Calculated properties

| crystal | space group | functional | shear modulus G [GPa] | Young's modulus [GPa] |
|---|---|---|---|---|
| IrOsTi2 | P4/mmm | r²SCAN | 112 | 292 |